When Ge diffusion along the Σ7 (21-30)[0001] symmetric tilt grain boundary in hcp Ru is calculated with r²SCAN (remark: this method missed its lab check), the E_seg relative to the most stable bulk Ru site (negative = bound) is -1.22 eV.